Calculations on InGaAl4P2As4 (space group Cm) (+1% biaxial strain in the (100) plane) with PET-MAD-S 1.6+D3(BJ) (machine-learned potential) yield an energy relative to the unstrained cell of 2.178 meV/atom and a mean in-plane stress, positive in tension of 1.522 GPa. Calculations on Y2CBr2 (space group R-3m) (+2.4% shear strain between [11-20] and [0001]) with PET-MAD-S 1.6+D3(BJ) (machine-learned potential) yield an energy relative to the unstrained cell of 0.384 meV/atom and a shear stress of 0.220 GPa. Calculations on scheelite-type barium tungstate (space group I41/a) ((001)-plane biaxial strain: -1%) with r2SCAN yield an energy relative to the unstrained cell of 1.200 meV/atom and a mean in-plane stress, positive in tension of -1.154 GPa. With PBEsol, we obtain for rhombohedral strontium zinc oxide (SrZnO2) (space group R-3m) ((0001)-plane biaxial strain: +1.2%) an energy relative to the unstrained cell of 1.074 meV/atom and a mean in-plane stress, positive in tension of 1.072 GPa. With HSE06, we obtain for In8SnPb (space group C2/m) (-1.6% biaxial strain in the (010) plane) (remark: doubtful: the k-mesh, or the interpolation on it, may be too coarse) an energy relative to the unstrained cell of 2.416 meV/atom. Calculations on KNaTa2O6 (space group Fm-3m) (-4.5% biaxial strain in the (001) plane, other dimensions held) with PBEsol yield an energy relative to the unstrained cell of 101.9 meV/atom and a mean in-plane stress, positive in tension of -32.35 GPa. Calculations on rhombohedral aluminium carbide (+1.12% shear deformation between [1-100] and [0001]) with mBEEF yield an energy relative to the unstrained cell of 0.535 meV/atom and a shear stress of 1.341 GPa. With GFN1-xTB (tight binding), we obtain for W (space group Im-3m) (+0.5% uniaxial strain along [111]) an energy relative to the unstrained cell of 0.569 meV/atom and a uniaxial stress, positive in tension of 2.032 GPa. With MACE-MPA-0 (machine-learned potential), we obtain for η-AuSn4 (space group Ccce) (+1.6% biaxial strain parallel to (001), zero out-of-plane strain) an energy relative to the unstrained cell of 4.529 meV/atom and a mean in-plane stress, positive in tension of 1.650 GPa. With rVV10, we obtain for 1T-tin(IV) selenide (space group P-3m1) (uniaxial [11-20] strain of +4.5%) an energy relative to the unstrained cell of 10.82 meV/atom and a uniaxial stress, positive in tension of 2.595 GPa. With LDA, we obtain for tetragonal BeHgS2 (space group P-4m2) (uniaxial [001] strain of -0.75%) an energy relative to the unstrained cell of 0.233 meV/atom and a uniaxial stress, positive in tension of -0.500 GPa. With r2SCAN, we obtain for tetragonal HfZrGe2O8 (space group I-4m2) ((100)-plane biaxial strain: +3%) an energy relative to the unstrained cell of 29.72 meV/atom and a mean in-plane stress, positive in tension of 12.76 GPa. Calculations on orthorhombic InAlPSb (space group Pmm2) ((001)-plane biaxial strain: -2%) with PBEsol+D3(BJ) yield an energy relative to the unstrained cell of 5.944 meV/atom and a mean in-plane stress, positive in tension of -1.837 GPa. With r2SCAN+D3(BJ), we obtain for t-selenium (uniaxial [0001] strain of +3%) an energy relative to the unstrained cell of 4.638 meV/atom and a uniaxial stress, positive in tension of 1.877 GPa. Calculations on rhombohedral CdZn3Se2Te2 (space group R3m) (uniaxial [11-20] strain of +2.25%) with PET-OMat-S (machine-learned potential) yield an energy relative to the unstrained cell of 2.273 meV/atom and a uniaxial stress, positive in tension of 1.154 GPa. With r2SCAN, we obtain for ZnCN2 (space group R-3m) (-2.4% biaxial strain in the (11-20) plane) an energy relative to the unstrained cell of 11.72 meV/atom and a mean in-plane stress, positive in tension of -7.444 GPa. With HSE06, we obtain for monoclinic CuAgHgSnSe2Te2 (space group C2) ((010)-plane biaxial strain: +1.6%) an energy relative to the unstrained cell of 2.250 meV/atom and a mean in-plane stress, positive in tension of 0.759 GPa. With rev-vdW-DF2, we obtain for monoclinic AlBN2 (space group Cm) ((001)-plane biaxial strain: +0.75%) an energy relative to the unstrained cell of 1.542 meV/atom and a mean in-plane stress, positive in tension of 3.788 GPa. Calculations on orthorhombic HgP2 (space group Pna21) (uniaxial [001] strain of -1.5%) with PET-OMat-S (machine-learned potential) yield an energy relative to the unstrained cell of 0.946 meV/atom and a uniaxial stress, positive in tension of -0.835 GPa. Calculations on ScGaAl2N4 (space group P3m1) (+1% uniaxial strain along [0001]) with r2SCAN yield an energy relative to the unstrained cell of 0.971 meV/atom and a uniaxial stress, positive in tension of 2.709 GPa. Calculations on tetragonal Mg5S4Te (space group I-4m2) (+2% biaxial strain parallel to (001), zero out-of-plane strain) with PBEsol yield an energy relative to the unstrained cell of 6.684 meV/atom and a mean in-plane stress, positive in tension of 2.106 GPa. Calculations on monoclinic Mg2Zn2S3Se (space group Pm) (uniaxial [010] strain of +1.6%) with PBEsol yield an energy relative to the unstrained cell of 1.109 meV/atom and a uniaxial stress, positive in tension of 1.019 GPa. Calculations on w-boron nitride (space group P63mc) (uniaxial [11-20] strain of +2.4%) with r2SCAN yield an energy relative to the unstrained cell of 9.332 meV/atom and a uniaxial stress, positive in tension of 21.20 GPa. With GFN1-xTB (tight binding), we obtain for LiAg3I4 (space group I-42m) (+3% biaxial strain in the (001) plane) an energy relative to the unstrained cell of 5.206 meV/atom and a mean in-plane stress, positive in tension of 0.827 GPa.